DFT results

PdRuCo8 intermetallic (P2/m, No. 10), (010) biaxial strain, ε = -2% / DFT (PBEsol) / volume 11 Å^3/atom
Os2HgZn4Ga (R-3m) / RPBE / volume 15 Å^3/atom
Sr2HfSnO6 (P4/mmm), at 4 GPa / DFT (PBE) / change in cell volume -2.430 %
hafnium zirconium nitride (HfZr2N3) (P-3m1, No. 164) / PET-MAD-S 1.6 (machine-learned potential) / wavenumber of the lowest-lying optical phonon at the Brillouin zone centre (negative if imaginary) 74.18 cm^-1